Relaxed structures from a DFT study of these cases:
- tetrakis(dimethylamido)hafnium adsorbed on a full inhibitor layer of aniline (bound by aniline → C6H6N* + H*; 1.7 per nm²) on bare amorphous HfO2
- the reaction [C6H5N]H* + Hf(NMe2)4 → [C6H5N]Hf(NMe2)3* + HNMe2 (Hf(NMe2)4 = tetrakis(dimethylamido)hafnium) at a full inhibitor layer of aniline (bound by aniline → C6H6N* + H*; 1.7 per nm²) on bare amorphous HfO2
- tetrakis(dimethylamido)hafnium adsorbed on a full inhibitor layer of aniline (bound by aniline → C6H6N* + H*; 1.7 per nm²), less one molecule per cell, on bare amorphous HfO2
- the reaction Hf(NMe2)4 → Hf(NMe2)3* + NMe2* (Hf(NMe2)4 = tetrakis(dimethylamido)hafnium) at a full inhibitor layer of aniline (bound by aniline → C6H6N* + H*; 1.7 per nm²), less one molecule per cell, on bare amorphous HfO2
- the reaction [C6H5N]H* + Hf(NMe2)4 → [C6H5N]Hf(NMe2)3* + HNMe2 (Hf(NMe2)4 = tetrakis(dimethylamido)hafnium) at a full inhibitor layer of aniline (bound by aniline → C6H6N* + H*; 1.7 per nm²), less one molecule per cell, on bare amorphous HfO2

They can include metastable forms and reference structures, such as a clean host or a free molecule. Learned potentials proposed many of the starting structures, and made any amorphous part.

A slab (C14H37Hf29N5O59), relaxed in r2SCAN+rVV10 with the first 49 atoms held:
144
Lattice="11.0452 0 0 -0.3012 10.8186 0 0 0 30" pbc="T T F"
H 3.936 6.808 6
O 4.147 7.473 6.655
H 0.503 1.544 7.021
H 2.618 3.776 7.005
O 1.034 0.885 7.479
O 1.971 3.436 7.627
H 6.892 8.544 7.691
O 1.544 9.102 7.87
O 9.528 8.735 8.066
Hf 3.057 7.979 8.209
H 4.377 10.627 8.22
O 2.018 6.307 8.3
O 4.565 9.685 8.312
O 6.901 8.257 8.61
Hf -0.088 9.996 8.559
O 10.165 4.413 8.75
Hf 2.333 1.742 8.914
O 4.261 1.958 8.916
Hf 1.026 4.792 8.981
H 6.879 6.044 8.958
O 9.872 0.572 9.287
O 6.962 5.309 9.578
O 7.571 2.533 9.751
Hf 8.725 8.243 9.782
O 1.72 0.124 9.932
Hf 5.617 9.168 10.042
O 1.548 3.061 10.13
Hf 8.717 4.309 10.109
O 3.958 7.954 10.117
Hf 5.618 2.347 10.356
O 9.403 6.454 10.389
O 10.53 9.066 10.431
O 5.564 0.263 10.567
Hf 8.797 1.012 10.78
O 7.66 9.826 10.836
O 0.983 5.385 10.872
O 5.046 4.194 10.951
O 6.887 7.56 10.973
O 9.74 2.813 11.216
Hf 6.206 5.764 11.69
O 1.466 8.172 11.661
Hf 0.733 10.249 11.7
Hf -0.152 6.857 11.828
Hf 0.517 3.438 11.92
O 7.726 4.499 11.956
O 4.279 2.079 12.061
O 6.846 1.814 12.203
Hf 3.387 7.977 12.179
O 5.192 9.052 12.168
O 9.951 0.152 12.24
O 0.982 1.477 12.323
O 4.156 6.13 12.333
Hf 5.172 0.293 12.637
O 10.317 5.049 12.6
O 2.805 10.222 12.554
Hf 7.427 8.694 12.744
Hf 3.98 3.946 12.778
O 9.387 8.042 12.865
O 2.04 4.089 13.169
O 6.754 6.884 13.418
O 6.71 10.441 13.543
Hf 7.489 3.137 13.589
O 5.765 4.411 13.651
O 0.463 9.824 13.734
Hf 10.714 1.035 13.937
O 0.494 6.869 13.971
O -0.064 3.101 14.194
O 3.058 8.16 14.243
O 8.738 1.677 14.352
O 4.513 0.162 14.543
Hf 10.422 5.138 14.577
O 3.797 2.864 14.72
O 8.409 4.697 14.677
Hf 2.307 10.14 14.694
O 1.503 1.118 14.97
Hf 10.243 8.576 14.994
O 7.919 8.663 14.974
O 6.344 2.475 15.146
Hf 1.875 3.124 15.184
Hf 7.608 6.534 15.185
Hf 7.638 10.792 15.234
O 3.611 5.398 15.296
O 9.647 10.507 15.285
Hf 2.149 6.706 15.364
O 9.591 6.716 15.64
Hf 5.182 4.25 15.763
O 0.998 4.99 15.762
O 1.121 8.649 15.994
Hf 5.033 1.265 16.199
O 6.34 5.757 16.398
H 10.396 2.638 16.5
O 3.269 0.108 16.682
O 6.614 0.182 16.669
H 4.639 7.275 16.99
H 2.585 0.677 17.084
H 3.705 8.79 17.065
O 4.803 2.962 17.224
N 1.909 2.713 17.29
N 9.89 8.833 17.399
N 2.58 7.024 17.518
C 3.842 7.807 17.52
H -0.227 10.76 17.476
C 10.544 2.637 17.577
H 9.075 10.805 17.615
H 8.509 7.247 17.685
H 7.786 8.874 17.692
H 2.774 2.872 17.801
H 10.201 5.981 17.774
H 8.437 2.584 17.939
C 9.961 10.217 17.887
H 3.69 5.279 18.013
C 8.667 8.282 17.982
C 0.807 2.666 18.111
Hf 0.901 8.35 18.145
H 1.944 5.159 18.278
C 2.799 5.827 18.342
C 9.424 2.597 18.393
H 4.183 7.964 18.55
C 10.383 5.852 18.842
H 3.637 10.086 18.905
H 10.874 4.886 18.979
H 9.996 10.271 18.984
H 8.708 8.286 19.08
H 9.41 5.797 19.35
H 2.957 6.107 19.389
N 0.161 6.925 19.367
C 0.915 2.656 19.517
N 1.698 9.579 19.556
H 3.08 0.569 19.73
C 2.946 10.301 19.714
C 9.555 2.572 19.778
H 1.904 2.699 19.963
C 10.835 2.606 20.326
H 8.68 2.541 20.414
H -0.102 9.301 20.644
H 0.834 0.137 20.675
C 0.526 6.639 20.741
C 0.815 9.896 20.675
H 3.429 10.032 20.664
H 0.98 5.641 20.821
H 1.24 7.368 21.122
H 10.96 2.602 21.404
H 10.687 6.641 21.397
H 1.31 9.675 21.631

A slab (C6H13Hf28NO59), relaxed in r2SCAN+rVV10 with the first 49 atoms held:
107
Lattice="11.0452 0 0 -0.3012 10.8186 0 0 0 25" pbc="T T F"
H 3.936 6.808 6
O 4.147 7.473 6.655
H 0.503 1.544 7.021
H 2.618 3.776 7.005
O 1.034 0.885 7.479
O 1.971 3.436 7.627
H 6.892 8.544 7.691
O 1.544 9.102 7.87
O 9.528 8.735 8.066
Hf 3.057 7.979 8.209
H 4.377 10.627 8.22
O 2.018 6.307 8.3
O 4.565 9.685 8.312
O 6.901 8.257 8.61
Hf -0.088 9.996 8.559
O 10.165 4.413 8.75
Hf 2.333 1.742 8.914
O 4.261 1.958 8.916
Hf 1.026 4.792 8.981
H 6.879 6.044 8.958
O 9.872 0.572 9.287
O 6.962 5.309 9.578
O 7.571 2.533 9.751
Hf 8.725 8.243 9.782
O 1.72 0.124 9.932
Hf 5.617 9.168 10.042
O 1.548 3.061 10.13
Hf 8.717 4.309 10.109
O 3.958 7.954 10.117
Hf 5.618 2.347 10.356
O 9.403 6.454 10.389
O 10.53 9.066 10.431
O 5.564 0.263 10.567
Hf 8.797 1.012 10.78
O 7.66 9.826 10.836
O 0.983 5.385 10.872
O 5.046 4.194 10.951
O 6.887 7.56 10.973
O 9.74 2.813 11.216
Hf 6.206 5.764 11.69
O 1.466 8.172 11.661
Hf 0.733 10.249 11.7
Hf -0.152 6.857 11.828
Hf 0.517 3.438 11.92
O 7.726 4.499 11.956
O 4.279 2.079 12.061
O 6.846 1.814 12.203
Hf 3.387 7.977 12.179
O 5.192 9.052 12.168
O 9.925 0.152 12.286
O 0.96 1.473 12.346
O 4.141 6.125 12.346
O 10.294 5.043 12.582
O 2.814 10.208 12.552
Hf 5.156 0.297 12.653
Hf 3.961 3.947 12.769
Hf 7.383 8.72 12.754
O 9.406 8.064 12.855
O 2.018 4.132 13.169
O 6.761 6.898 13.417
Hf 7.436 3.12 13.631
O 6.666 10.43 13.616
O 5.727 4.451 13.682
O 0.471 9.842 13.717
O 0.498 6.847 13.876
Hf 10.718 1.017 13.997
O -0.084 3.094 14.208
O 3.071 8.15 14.221
O 8.73 1.642 14.392
O 4.431 0.302 14.536
Hf 10.388 5.111 14.553
O 3.742 3.055 14.745
O 8.401 4.685 14.687
Hf 2.305 10.13 14.739
Hf 10.252 8.545 14.79
O 1.534 1.114 14.985
O 7.95 8.658 14.958
O 6.287 2.476 15.146
Hf 1.825 3.141 15.249
Hf 7.615 6.526 15.191
Hf 2.012 6.808 15.309
Hf 7.674 10.774 15.3
O 9.702 10.422 15.405
O 9.611 6.757 15.629
O 0.961 5.037 15.726
O 3.57 5.636 15.742
Hf 5.083 4.35 15.85
O 1.075 8.522 15.896
Hf 5.034 1.275 16.244
O 6.391 5.76 16.426
O 6.622 0.201 16.685
O 3.097 10.692 16.69
H 10.397 3.284 16.857
O 4.798 2.974 17.248
N 1.899 2.775 17.312
H 2.442 10.741 17.398
C 10.568 2.395 17.455
H 8.476 1.956 17.598
H 2.763 2.73 17.841
C 9.478 1.655 17.894
C 0.839 2.088 17.857
C 9.655 0.58 18.758
C 0.99 1.033 18.782
H 8.805 0.01 19.111
C 10.944 0.293 19.21
H 1.979 0.821 19.182
H -0.25 10.305 19.918

A slab (C14H37Hf29N5O59), relaxed in r2SCAN+rVV10 with the first 49 atoms held:
144
Lattice="11.0452 0 0 -0.3012 10.8186 0 0 0 30" pbc="T T F"
H 3.936 6.808 6
O 4.147 7.473 6.655
H 0.503 1.544 7.021
H 2.618 3.776 7.005
O 1.034 0.885 7.479
O 1.971 3.436 7.627
H 6.892 8.544 7.691
O 1.544 9.102 7.87
O 9.528 8.735 8.066
Hf 3.057 7.979 8.209
H 4.377 10.627 8.22
O 2.018 6.307 8.3
O 4.565 9.685 8.312
O 6.901 8.257 8.61
Hf -0.088 9.996 8.559
O 10.165 4.413 8.75
Hf 2.333 1.742 8.914
O 4.261 1.958 8.916
Hf 1.026 4.792 8.981
H 6.879 6.044 8.958
O 9.872 0.572 9.287
O 6.962 5.309 9.578
O 7.571 2.533 9.751
Hf 8.725 8.243 9.782
O 1.72 0.124 9.932
Hf 5.617 9.168 10.042
O 1.548 3.061 10.13
Hf 8.717 4.309 10.109
O 3.958 7.954 10.117
Hf 5.618 2.347 10.356
O 9.403 6.454 10.389
O 10.53 9.066 10.431
O 5.564 0.263 10.567
Hf 8.797 1.012 10.78
O 7.66 9.826 10.836
O 0.983 5.385 10.872
O 5.046 4.194 10.951
O 6.887 7.56 10.973
O 9.74 2.813 11.216
Hf 6.206 5.764 11.69
O 1.466 8.172 11.661
Hf 0.733 10.249 11.7
Hf -0.152 6.857 11.828
Hf 0.517 3.438 11.92
O 7.726 4.499 11.956
O 4.279 2.079 12.061
O 6.846 1.814 12.203
Hf 3.387 7.977 12.179
O 5.192 9.052 12.168
O 9.938 0.161 12.278
O 0.98 1.478 12.34
O 4.153 6.136 12.34
O 10.315 5.058 12.612
O 2.836 10.225 12.556
Hf 5.151 0.31 12.667
Hf 3.942 3.962 12.749
Hf 7.369 8.704 12.737
O 9.397 8.078 12.809
O 2.002 4.148 13.146
O 6.744 6.883 13.423
O 6.68 10.438 13.549
Hf 7.423 3.107 13.644
O 5.737 4.406 13.662
O 0.47 9.862 13.698
O 0.467 6.916 13.942
Hf 10.747 1.028 13.979
O -0.051 3.105 14.217
O 3.054 8.162 14.251
O 8.766 1.675 14.365
O 4.488 0.285 14.605
O 3.727 3.023 14.634
Hf 10.417 5.15 14.588
O 8.408 4.685 14.665
Hf 10.217 8.542 14.736
Hf 2.331 10.17 14.693
O 7.964 8.656 14.901
O 1.559 1.132 14.988
O 6.299 2.426 15.23
Hf 1.849 3.16 15.208
Hf 7.59 6.477 15.188
Hf 7.702 10.779 15.205
O 9.714 10.451 15.393
O 3.628 5.534 15.534
Hf 2.134 6.799 15.455
O 9.575 6.764 15.636
O 1.021 5.076 15.709
Hf 5.113 4.181 15.777
O 1.018 8.695 15.912
H 10.134 2.903 16.4
O 6.375 5.649 16.411
Hf 5.027 1.063 16.463
O 6.738 0.09 16.637
O 2.969 10.507 16.731
O 4.587 2.879 17.177
N 1.595 2.913 17.316
H 4.506 8.093 17.299
C 10.246 3.261 17.42
H 9.018 8.845 17.504
H 8.154 3.665 17.586
N 2.563 7.322 17.659
H 4.483 6.415 17.821
H 10.236 7.598 17.834
Hf 1.729 9.345 17.848
H 2.442 2.886 17.876
C 0.476 3.24 18.035
C 4.006 7.386 17.966
C 9.107 3.652 18.109
H 2.372 5.255 18.102
H 9.708 0.299 18.231
C 9.811 8.53 18.212
H 0.88 6.176 18.29
C 1.962 6.216 18.43
N -0.237 9.551 18.403
H 5.673 9.453 18.608
N 5.26 0.612 18.83
C 10.203 10.762 18.906
H 0.185 0.751 18.985
H 4.171 7.701 19.005
H 4.326 0.287 19.101
H 6.891 10.634 19.068
H 9.295 8.291 19.156
C 5.858 10.329 19.221
H 6.584 2.174 19.296
C 0.515 3.583 19.403
C 9.178 4.019 19.449
H 2.604 1.49 19.546
H 4.877 2.586 19.472
H 2.166 6.319 19.503
C 5.612 1.802 19.626
N 2.322 10.22 19.657
H 1.471 3.567 19.919
H 9.743 10.613 19.897
H 8.291 4.331 19.986
C 10.416 3.962 20.088
H 1.965 8.189 20.133
C 2.512 0.696 20.29
H 5.707 10.076 20.278
C 2.105 9.164 20.626
H 5.683 1.55 20.69
H 1.539 0.825 20.786
H 3.286 0.857 21.057
H 10.493 4.227 21.137
H 1.2 9.333 21.229
H 2.957 9.031 21.311

A slab (C6H13Hf28NO59), relaxed in r2SCAN+rVV10 with the first 49 atoms held:
107
Lattice="11.0452 0 0 -0.3012 10.8186 0 0 0 25" pbc="T T F"
H 3.936 6.808 6
O 4.147 7.473 6.655
H 0.503 1.544 7.021
H 2.618 3.776 7.005
O 1.034 0.885 7.479
O 1.971 3.436 7.627
H 6.892 8.544 7.691
O 1.544 9.102 7.87
O 9.528 8.735 8.066
Hf 3.057 7.979 8.209
H 4.377 10.627 8.22
O 2.018 6.307 8.3
O 4.565 9.685 8.312
O 6.901 8.257 8.61
Hf -0.088 9.996 8.559
O 10.165 4.413 8.75
Hf 2.333 1.742 8.914
O 4.261 1.958 8.916
Hf 1.026 4.792 8.981
H 6.879 6.044 8.958
O 9.872 0.572 9.287
O 6.962 5.309 9.578
O 7.571 2.533 9.751
Hf 8.725 8.243 9.782
O 1.72 0.124 9.932
Hf 5.617 9.168 10.042
O 1.548 3.061 10.13
Hf 8.717 4.309 10.109
O 3.958 7.954 10.117
Hf 5.618 2.347 10.356
O 9.403 6.454 10.389
O 10.53 9.066 10.431
O 5.564 0.263 10.567
Hf 8.797 1.012 10.78
O 7.66 9.826 10.836
O 0.983 5.385 10.872
O 5.046 4.194 10.951
O 6.887 7.56 10.973
O 9.74 2.813 11.216
Hf 6.206 5.764 11.69
O 1.466 8.172 11.661
Hf 0.733 10.249 11.7
Hf -0.152 6.857 11.828
Hf 0.517 3.438 11.92
O 7.726 4.499 11.956
O 4.279 2.079 12.061
O 6.846 1.814 12.203
Hf 3.387 7.977 12.179
O 5.192 9.052 12.168
O 9.931 0.148 12.285
O 0.965 1.475 12.36
O 4.134 6.125 12.352
O 10.305 5.042 12.595
O 2.817 10.209 12.557
Hf 5.155 0.301 12.655
Hf 7.384 8.716 12.749
Hf 3.959 3.945 12.773
O 9.412 8.066 12.852
O 2.009 4.123 13.165
O 6.759 6.901 13.415
Hf 7.435 3.121 13.634
O 6.66 10.424 13.604
O 5.732 4.457 13.676
O 0.476 9.855 13.727
O 0.502 6.854 13.882
Hf 10.718 1.011 13.994
O 10.942 3.084 14.235
O 3.081 8.16 14.222
O 8.737 1.633 14.384
O 4.429 0.352 14.533
Hf 10.402 5.113 14.569
O 3.741 3.097 14.743
O 8.412 4.688 14.679
Hf 2.332 10.133 14.745
Hf 10.261 8.546 14.791
O 7.964 8.662 14.945
O 1.537 1.113 15.027
O 6.287 2.457 15.128
Hf 1.806 3.121 15.238
Hf 7.624 6.522 15.184
Hf 2.031 6.822 15.32
Hf 7.667 10.768 15.278
O 9.703 10.436 15.438
O 9.621 6.76 15.635
O 0.998 5.039 15.721
O 3.588 5.682 15.816
Hf 5.081 4.358 15.854
O 1.076 8.523 15.902
Hf 5.059 1.273 16.279
O 6.408 5.76 16.42
O 6.669 0.214 16.696
O 3.191 10.607 16.669
O 4.843 2.986 17.243
H 0.24 0.683 17.259
N 1.735 2.885 17.305
H 2.614 10.556 17.446
H 2.086 3.734 17.743
C 0.942 0.722 18.082
C 1.77 1.847 18.228
H 0.085 9.611 18.816
C 0.727 10.472 18.966
C 2.648 1.875 19.327
H 3.302 2.73 19.451
C 1.62 10.499 20.034
C 2.719 0.808 20.21
H 1.684 9.665 20.721
H 3.415 0.854 21.04

A slab (C14H37Hf29N5O59), relaxed in r2SCAN+rVV10 with the first 49 atoms held:
144
Lattice="11.0452 0 0 -0.3012 10.8186 0 0 0 30" pbc="T T F"
H 3.936 6.808 6
O 4.147 7.473 6.655
H 0.503 1.544 7.021
H 2.618 3.776 7.005
O 1.034 0.885 7.479
O 1.971 3.436 7.627
H 6.892 8.544 7.691
O 1.544 9.102 7.87
O 9.528 8.735 8.066
Hf 3.057 7.979 8.209
H 4.377 10.627 8.22
O 2.018 6.307 8.3
O 4.565 9.685 8.312
O 6.901 8.257 8.61
Hf -0.088 9.996 8.559
O 10.165 4.413 8.75
Hf 2.333 1.742 8.914
O 4.261 1.958 8.916
Hf 1.026 4.792 8.981
H 6.879 6.044 8.958
O 9.872 0.572 9.287
O 6.962 5.309 9.578
O 7.571 2.533 9.751
Hf 8.725 8.243 9.782
O 1.72 0.124 9.932
Hf 5.617 9.168 10.042
O 1.548 3.061 10.13
Hf 8.717 4.309 10.109
O 3.958 7.954 10.117
Hf 5.618 2.347 10.356
O 9.403 6.454 10.389
O 10.53 9.066 10.431
O 5.564 0.263 10.567
Hf 8.797 1.012 10.78
O 7.66 9.826 10.836
O 0.983 5.385 10.872
O 5.046 4.194 10.951
O 6.887 7.56 10.973
O 9.74 2.813 11.216
Hf 6.206 5.764 11.69
O 1.466 8.172 11.661
Hf 0.733 10.249 11.7
Hf -0.152 6.857 11.828
Hf 0.517 3.438 11.92
O 7.726 4.499 11.956
O 4.279 2.079 12.061
O 6.846 1.814 12.203
Hf 3.387 7.977 12.179
O 5.192 9.052 12.168
O 9.929 0.145 12.283
O 0.963 1.467 12.343
O 4.127 6.125 12.35
O 10.301 5.039 12.594
O 2.839 10.222 12.551
Hf 5.159 0.307 12.673
Hf 7.384 8.723 12.745
Hf 3.935 3.945 12.752
O 9.408 8.053 12.859
O 2.003 4.131 13.157
O 6.764 6.905 13.417
O 5.724 4.466 13.646
O 6.665 10.422 13.619
Hf 7.415 3.112 13.668
O 0.488 9.825 13.706
O 0.513 6.831 13.868
Hf 10.724 1.016 13.988
O -0.074 3.082 14.233
O 3.08 8.171 14.205
O 8.723 1.639 14.376
O 4.431 0.435 14.56
Hf 10.422 5.084 14.563
O 8.423 4.688 14.676
Hf 2.351 10.152 14.689
O 3.732 3.138 14.761
Hf 10.273 8.547 14.785
O 1.555 1.089 14.969
O 7.975 8.661 14.962
Hf 7.664 6.55 15.17
O 6.294 2.565 15.259
Hf 1.841 3.089 15.318
Hf 2.024 6.836 15.279
Hf 7.681 10.778 15.291
O 9.719 10.425 15.376
O 9.652 6.748 15.637
Hf 5.126 4.445 15.751
O 1.02 5.029 15.756
O 3.62 5.743 15.756
O 1.066 8.496 15.913
Hf 4.978 1.269 16.424
O 6.424 5.827 16.414
O 6.592 0.182 16.627
O 3.221 10.433 16.582
H 10.639 3.694 17.109
N 2.05 2.624 17.346
O 4.781 3.228 17.278
C 10.635 2.646 17.396
H 2.792 10.151 17.391
H 8.493 2.562 17.472
C 0.834 2.006 17.624
C 9.417 2.016 17.649
H 2.369 5.101 17.594
C 0.752 0.686 18.127
C 9.385 0.721 18.148
H 1.675 0.173 18.343
H 4.351 6.264 18.282
C 10.596 0.068 18.391
H 8.445 0.241 18.376
H 2.903 7.293 18.406
N 2.549 5.203 18.591
N 4.724 1.08 18.73
H 6.605 2.086 18.722
H 6.459 4.26 18.714
C 3.397 6.387 18.79
H 10.293 9.877 18.79
H 0.773 6.328 18.938
H 4.471 9.777 18.888
Hf 3.513 3.01 18.975
H 0.586 4.562 18.981
H 6.667 0.371 19.151
C 1.245 5.386 19.245
C 6.086 1.291 19.258
H 2.889 10.518 19.272
C 3.971 10.644 19.341
C 6.213 4.556 19.733
H 6.276 5.656 19.778
H 3.578 6.523 19.855
H 0.32 2.72 20.038
N 4.905 4.078 20.127
H 6.068 1.572 20.318
H 1.381 5.394 20.327
H 7.002 4.17 20.401
H 4.202 10.628 20.411
N 2.337 2.381 20.567
C 0.921 2.354 20.868
H 0.574 1.334 21.092
H 4.138 1.846 21.54
C 4.616 4.579 21.457
H 4.757 5.671 21.517
C 3.057 1.804 21.692
H 0.695 2.97 21.753
H 3.59 4.357 21.752
H 2.775 0.752 21.852
H 5.289 4.145 22.215
H 2.838 2.34 22.628

A slab (C12H30Hf29N4O59), relaxed in r2SCAN+rVV10 with the first 49 atoms held:
134
Lattice="11.0452 0 0 -0.3012 10.8186 0 0 0 30" pbc="T T F"
H 3.936 6.808 6
O 4.147 7.473 6.655
H 0.503 1.544 7.021
H 2.618 3.776 7.005
O 1.034 0.885 7.479
O 1.971 3.436 7.627
H 6.892 8.544 7.691
O 1.544 9.102 7.87
O 9.528 8.735 8.066
Hf 3.057 7.979 8.209
H 4.377 10.627 8.22
O 2.018 6.307 8.3
O 4.565 9.685 8.312
O 6.901 8.257 8.61
Hf -0.088 9.996 8.559
O 10.165 4.413 8.75
Hf 2.333 1.742 8.914
O 4.261 1.958 8.916
Hf 1.026 4.792 8.981
H 6.879 6.044 8.958
O 9.872 0.572 9.287
O 6.962 5.309 9.578
O 7.571 2.533 9.751
Hf 8.725 8.243 9.782
O 1.72 0.124 9.932
Hf 5.617 9.168 10.042
O 1.548 3.061 10.13
Hf 8.717 4.309 10.109
O 3.958 7.954 10.117
Hf 5.618 2.347 10.356
O 9.403 6.454 10.389
O 10.53 9.066 10.431
O 5.564 0.263 10.567
Hf 8.797 1.012 10.78
O 7.66 9.826 10.836
O 0.983 5.385 10.872
O 5.046 4.194 10.951
O 6.887 7.56 10.973
O 9.74 2.813 11.216
Hf 6.206 5.764 11.69
O 1.466 8.172 11.661
Hf 0.733 10.249 11.7
Hf -0.152 6.857 11.828
Hf 0.517 3.438 11.92
O 7.726 4.499 11.956
O 4.279 2.079 12.061
O 6.846 1.814 12.203
Hf 3.387 7.977 12.179
O 5.192 9.052 12.168
O 9.931 0.15 12.281
O 4.139 6.124 12.337
O 0.968 1.472 12.351
O 10.308 5.043 12.599
O 2.83 10.218 12.554
Hf 5.152 0.309 12.676
Hf 7.381 8.723 12.745
Hf 3.951 3.951 12.758
O 9.404 8.054 12.854
O 2.01 4.109 13.165
O 6.756 6.905 13.414
O 6.665 10.431 13.612
Hf 7.43 3.097 13.662
O 5.739 4.448 13.656
O 0.471 9.846 13.707
O 0.504 6.849 13.889
Hf 10.728 1.012 13.991
O -0.081 3.086 14.227
O 3.051 8.162 14.209
O 8.749 1.642 14.383
O 4.433 0.383 14.57
Hf 10.404 5.099 14.57
O 3.747 3.091 14.742
O 8.408 4.695 14.674
Hf 2.331 10.128 14.7
Hf 10.267 8.548 14.785
O 1.549 1.106 15.002
O 7.959 8.668 14.953
O 6.305 2.462 15.199
Hf 1.841 3.125 15.228
Hf 7.65 6.553 15.169
Hf 2.019 6.826 15.335
Hf 7.666 10.79 15.285
O 9.694 10.428 15.389
O 3.637 5.697 15.542
O 9.636 6.758 15.648
Hf 5.128 4.425 15.736
O 1.011 5.032 15.72
O 1.049 8.551 15.899
Hf 5.017 1.197 16.419
O 6.415 5.812 16.404
O 3.209 10.415 16.598
O 6.628 0.135 16.699
O 4.885 3.132 17.225
N 1.893 2.79 17.322
H 2.828 10.096 17.418
H 10.731 4.28 17.639
H 1.176 0.271 17.718
C 0.605 2.334 17.654
H 2.837 6.87 17.674
C 10.556 3.218 17.766
C 0.361 0.967 17.864
C 9.286 2.745 18.069
H 8.458 3.445 18.135
C 10.148 0.508 18.211
H 1.67 5.616 18.225
C 9.075 1.389 18.302
H 9.696 10.267 18.386
H 8.093 1.019 18.549
C 2.591 6.138 18.5
H 5.198 6.666 18.453
N 4.494 1.19 18.723
Hf 3.336 3.16 18.663
N 3.667 5.226 18.723
H 6.29 2.293 18.977
H 2.536 10.732 19.101
C 4.864 5.904 19.171
H 4.132 9.943 19.243
H 5.69 5.194 19.282
C 3.876 0.058 19.412
H 2.376 6.782 19.368
C 5.713 1.516 19.48
H 6.354 0.632 19.589
H 4.714 6.401 20.143
H 1.375 1.283 20.241
H 3.84 0.228 20.494
H 5.47 1.865 20.496
N 2.571 2.989 20.578
C 1.666 1.96 21.047
H 3.554 4.69 21.328
H 0.738 2.402 21.442
C 2.891 3.892 21.666
H 2.103 1.355 21.857
H 1.984 4.362 22.077
H 3.385 3.37 22.5
